First-principles data

Q: What does TASK give for an O vacancy near the interface of orthorhombic Hf0.5Zr0.5O2(100) on amorphous SiO2 (0.3 Å into the orthorhombic Hf0.5Zr0.5O2 from interface 2, at a site bonded to 1 Hf + 1 Si + 1 Zr) (remark: one site in one model; the same calculation in HSE06 missed its lab check)?
A: The (0/-1) charge transition level above the VBM of orthorhombic Hf₀.₅Zr₀.₅O₂ is 4.66 eV and the (-1/-2) charge transition level above the VBM of orthorhombic Hf₀.₅Zr₀.₅O₂ is 4.77 eV.

Q: What does rev-vdW-DF2 give for Pd5Al (Pnma)?
A: The average volume per atom is 14.7 A^3/atom.

Task: estimate the RPBE on rescaled rev-vdW-DF2 geometries result for Pt-doped Ru(101̄0) (one substitutional Pt in the topmost layer) (remark: the same calculation in rev-vdW-DF2 missed its lab check on pure metals).
Answer: Pt_Ru defect formation energy with chemical potentials from solid Pt and solid Ru -0.77 eV and E_seg (vs. equivalent site 4.6 Å deep, negative when this site is preferred) -0.70 eV

Q: What does rev-vdW-DF2//r²SCAN+rVV10 give for ZnEt2 adsorbed on fluorinated α-Al2O3(0001), with 15.3 bridging F per nm² (0.73 intact molecules per nm²) (remark: not checked against measurements)?
A: The adsorption energy (negative if bound) is -0.34 eV.

Task: estimate the PBEsol on r²SCAN+rVV10 geometries result for a freestanding (101)-oriented HfO₂ thin film 12 cation layers thick, cut from the ferroelectric orthorhombic Pca2_1 phase (P along c, adsorption of 1 OH⁻ on the P+ surface and 1 H⁺ on the P− surface per 36 Å²) (remark: not checked against measurements).
Answer: γ_surf (mean of both faces, relative to the crystal and free H2O at 0 K) 1.25 J/m^2, formation energy relative to monoclinic P21/c bulk and gas-phase H₂O at 0 K 296.5 meV per cation, total energy of the corresponding bulk phase relative to the bulk m-phase (P21/c) 60.0 meV per cation and ΔE per surface charge pair added by H₂O uptake, vs. the bare slab (negative if favorable) -3.910 eV

Q: What does LAK + Boltzmann transport with a constant mean free path give for orthorhombic copper(II) sulfide (Cmcm) (relaxed using the r2SCAN functional, a the shortest axis and c the longest) (remark: the same calculation in r2SCAN missed its lab check; so anisotropic that a polycrystal's value can lie far from the mean)?
A: The ordinary Hall coefficient for B ∥ a and ωcτ ≪ 1 at 295 K (RH < 0 for electrons) is 3.61 ×10⁻¹⁰ m³/C, the ordinary Hall coefficient for B ∥ b and ωcτ ≪ 1 at 295 K (RH < 0 for electrons) is 4.13 ×10⁻¹⁰ m³/C, the low-field ordinary Hall coefficient RH at 295 K for B ∥ c is 6.52 ×10⁻¹⁰ m³/C and the ordinary RH at 295 K (low-field limit, directional average, negative if electron-like) is 4.75 ×10⁻¹⁰ m³/C.

Task: estimate the PBEsol ΔSCF on r²SCAN+rVV10 geometries result for a surface Zr atom (bonded to 6 O, and to N of the adsorbate; 0.8 Å below the adsorbate-free surface's top heavy atom; one of 2 alike) beside intact adsorbed Hf(NEtMe)4 on clean m-ZrO₂(1̄11) (areal coverage of 0.75 per square nanometer) (remark: its lab check passed, but had no case like this; less sure for a transition metal in a compound).
Answer: Zr 3d5/2 binding energy shift relative to the substrate peak -0.31 eV

Q: What does ωB97M-V//ωB97X-D3(BJ) give for the dissociative attachment process e + PHF → F⁻ + PH in the gas phase (remark: not checked against measurements)?
A: The reaction threshold energy from thermochemistry at 0 K is 1.44 eV.

Task: estimate the CCSD(T)//ωB97X-D3(BJ) result for cleavage of the Al(OH)–H bond in gas-phase AlH(OH) (remark: not checked against measurements).
Answer: bond strength (BDE, 0 K) 1.45 eV

Q: What does RPBE on rescaled r²SCAN geometries give for a freestanding [100]-oriented nanowire, 0.76 nm in diameter, of cubic W (tungsten) (Im3̄m) (9 atoms per unit cell, T = 300 K, transport along the wire axis) (remark: not checked against measurements)?
A: The G_ball (ΔEF = -0.2 eV) is 9.50 G₀, the G_ball (ΔEF = -0.1 eV) is 11.9 G₀, the G_ball (ΔEF = +0.1 eV) is 11.2 G₀ and the G_ball (ΔEF = +0.2 eV) is 9.30 G₀.

Task: estimate the DFT (r2SCAN) result for the N dopant at the O site of amorphous Ga-Zn-O with cation ratio Ga:Zn = 1:2 (in the 0 charge state, N bonding to Ga, Ga and Zn at 1.91, 1.91 and 1.96 Å, respectively) (remark: a learned potential made the glass).
Answer: q_Bader of that N -1.20 e

Q: What does r²SCAN on r²SCAN+rVV10 geometries give for intact adsorbed CF2 on clean NiSi(010) slab (Miller indices referred to the Pnma cell with b shortest) (areal coverage of 0.89 per square nanometer) (remark: the thin slab distorts; the surface is metastable, as it has a lower form; at best metastable, as a reacted form is lower; a bond of the surface opens)?
A: The Φ_(surface+adsorbate) is 5.13 eV.

Q: What does PBEsol on r²SCAN geometries give for one impact of a neutral 15 eV Ar atom on amorphous Si₃N₄ with NH₂ and NH (rearranged configuration) (incident along the normal, aimed at a point 0.1 Å from the middle of the widest gap between the top atoms, on a line that passes 1.87 Å from H 2.1 Å below the top and 0.54 Å from N 3.1 Å below the top, slab at 0 K, at the moment of the greatest force on the projectile) (remark: not checked against measurements; one trajectory, not a mean; a learned potential made the glass)?
A: The E_pot relative to the resting slab plus the isolated projectile is 5.70 eV.

Q: What does rev-vdW-DF2 give for the elementary step (CH₃)₃CNH₂* + * → (CH₃)₃CNH* + H* on Mo(321) (remark: not checked against measurements)?
A: The reaction energy with each species adsorbed separately is -1.19 eV.

Q: What does HSE06 (relaxed in HSE06) give for O at an interstitial site in low-density amorphous InGaZnO₄, ρ = 4.75 g cm⁻³ (at a site where it rests at charge 0 as a peroxide ion, with O bonded to Ga at 1.86 Å, and O bonded to Zn at 1.97 Å, In at 2.14 Å) (remark: a learned potential made the glass; not checked against measurements, and a related check on crystals missed; the RPA puts such levels lower in energy; one site in one model)?
A: The transition level ε(0/2-) measured down from the CBM is 0.96 eV.

Task: estimate the rev-vdW-DF2 result for Hf_Se defect in a free-standing 2H-WSe₂ monolayer.
Answer: thermodynamically stable charge state with the Fermi level at mid-gap 0.00 e